Simulation summary

formula	symmetry	theory	result
Tl2SrCu2F7	I4/mmm	r²SCAN	formation energy per atom -2.32 eV/atom
Sc5Mg4Pt4	I4/m	r²SCAN	formation energy per atom -0.88 eV/atom
SrHfAs2	R-3m	r²SCAN	n(Hf 5d) per atom summed over filled states 2.7; n(As 4s) per atom summed over filled states 1.6; occupied As 4s band center relative to the Fermi level -10.56 eV; n(As 4p) per atom summed over filled states 4.3; occupied As 4p band center relative to the Fermi level -2.49 eV
ScCo2SiB	I4mm	r²SCAN	n(Sc 3d) per atom summed over filled states 1.9; occupied Sc 3d band center relative to the Fermi level -2.62 eV; n(Co 3d) per atom summed over filled states 7.9; occupied Co 3d band center relative to the Fermi level -2.15 eV; n(Si 3p) per atom summed over filled states 3.0; occupied Si 3p band center relative to the Fermi level -4.03 eV
Pr2MgGe2	P4/mbm	r²SCAN	magnitude of C_Q(Ge) 42.3 MHz; maximum germanium nuclear quadrupole resonance (NQR) frequency 6.52 MHz
Ba3Pd2Zn9	Immm	r²SCAN	reflectance at a wavelength of 450 nm 58 %; reflectance at a wavelength of 550 nm 63 %; reflectance at a wavelength of 633 nm 66 %; reflectance at a wavelength of 650 nm 66 %
CsScInCl6	P312	r2SCAN+rVV10	electron density-of-states effective mass 8.7 m_e; conduction band effective density of states N_c at 300 K 6.4e+20 cm^-3; energy separation to the next conduction band of the same spin 1.12 eV; effective mass (holes) 12 m_e; m_h* (DOS) 10 m_e; effective valence band density of states (300 K) 8.2e+20 cm^-3
C25H31O2Rh	P1	r2SCAN+rVV10	electron effective mass 18.00 m_e
Nb2CrRu	Fm-3m	r²SCAN	elastic constant C11 445 GPa; elastic constant C12 134 GPa; elastic constant C44 68.1 GPa
Cs2La2US6	C2/m	r2SCAN+rVV10 shifted to the HSE06 gap	static index of refraction (electronic only) 2.01; ion-clamped dielectric constant 4.05; index of refraction at 589 nm 2.08; long-wavelength Δn 0.126; 589 nm birefringence 0.149; direct absorption onset at α = 1 μm⁻¹ 3.50 eV
Rb2BiNpO6	Fm-3m	r²SCAN	V_zz(Rb) 0.00 ×10²¹ V/m²; V_zz(Bi) 0.00 ×10²¹ V/m²; V_zz(Np) 0.00 ×10²¹ V/m²; V_zz(O) 6.28 ×10²¹ V/m²; electric field gradient asymmetry η at the oxygen nucleus 0.00; magnitude of C_Q(O) 3.89 MHz
Na2BaV2O7	R32	r²SCAN	V_zz(Na) 2.29 ×10²¹ V/m²; electric field gradient asymmetry η at the sodium nucleus 0.00; magnitude of C_Q(Na) 5.77 MHz; maximum sodium nuclear quadrupole resonance (NQR) frequency 2.88 MHz; V_zz(Ba) -6.68 ×10²¹ V/m²; electric field gradient asymmetry η at the barium nucleus 0.00